DFT results

crystal; symmetry; system; method; calculated bandgap energy [eV]
trigonal Cr4ZrSe8; No. 164; biaxial ε∥ = +2.25%, (0001) plane; hybrid DFT (HSE06); 0.00
orthorhombic Ge3Se2S; No. 38; biaxial ε∥ = +1.6%, (001) plane; DFT (r2SCAN); 0.00